First-principles data

The (Hf_Al + V_Al) complex in theta-aluminum(III) oxide (charge 0, spin 1, on the Al site with 4 O at a mean 1.77 Å and the Al site with 4 O at a mean 1.77 Å, about Cs symmetry, nucleus: Al with 4 O at 1.74 to 1.79 Å, 1.79 Å from the atom with the most spin, mean of 2 alike) was studied in PBEsol on HSE06 geometries (remark: the ground state is unsure), where its ²⁷Al quadrupolar coupling constant equals -6.24 MHz and its atomic spin population (Voronoi partitioning) equals -0.001 electrons.
Within DD-PBE0 on HSE06 geometries, Zn on Al's site next to a vacancy of Al in wurtzite AlN (P63mc) (charge 0, spin 1, about Cs symmetry, nucleus: Al with 4 N at 1.84 to 1.89 Å, 1.89 Å from the atom with the most spin, mean of 2 alike) (remark: the ground state is unsure; may be spin-contaminated) is found to have a ²⁷Al quadrupolar coupling constant of 4.61 MHz and an atomic spin population (Voronoi partitioning) of 0.001 electrons.